Computed values

Within HISS, Rh3NiGa2 (Cmmm) is found to have a near-Fermi-level density of states (DOS, window half-width ≈ 0.2 eV) of 0.159 states/eV per atom, a spin polarisation near the Fermi level of -21.89 % and a maximum site-projected spin moment of 1.415 Bohr magnetons.
Within AM05, YCo2P2 (I4/mmm) (remark: doubtful: it includes the strain energy of another functional's geometry) is found to have a heat of formation of -1.14 eV/atom.
CuPtLa2 (No. 38) (-2.4% (100) biaxial strain) was studied in HSE06, where its mean atomic volume equals 25.1 Å³/atom.
Within HISS+SOC, In3Al4P7 (R3m) (on the lattice of In3Al4As7) is found to have a theoretical smallest valence-to-conduction band gap at the same k-point of 2.346 eV.
Within PBEsol, PdNiRh4La2B2 (No. 139) (+1.5% axial strain in the [001] direction) is found to have a mean atomic volume of 15.0 Å³/atom.
Within PBEsol, InBNP (No. 160) (remark: without LO-TO splitting) is found to have a top zone-centre optical mode of 953 cm⁻¹.
Within HSE06, Mo2Ru (Fd-3m) is found to have a mean atomic volume of 15.2 Å³/atom.
Within r2SCAN, RbCsZn2P2 (P-3m1) is found to have a mean atomic volume of 27.2 Å³/atom.
Within PBEsol, Co3Fe2Mn (No. 123) (-2.4% (110) biaxial strain) is found to have a mean atomic volume of 10.8 Å³/atom.
Na2RbBN2 (No. 139) was studied in SCAN, where its average electron effective mass equals 0.41 mₑ.
ZnPdY2O6 (No. 148) was studied in MN12-SX, where its theoretical smallest valence-to-conduction band gap at the same k-point equals 3.989 eV.
Within HSE06, Zn3S2Te (No. 156) is found to have a theoretical band gap of 1.26 eV.
Zr2N (No. 141) (+4.5% (001) biaxial strain) was studied in mBEEF, where its mean atomic volume equals 17.0 Å³/atom.
Within PBEsol, Rh3Ru (No. 47) is found to have a bulk modulus B of 310 GPa.
Within EAM (force field), NiMg5 (No. 123) (remark: doubtful: it relaxed to a cell whose proportions differ from the given one's by over 8%) is found to have a bulk modulus B of 46 GPa.
Al2GaInN4 (No. 111) (2.5 GPa) was studied in N12, where its mean atomic volume equals 11.4 Å³/atom.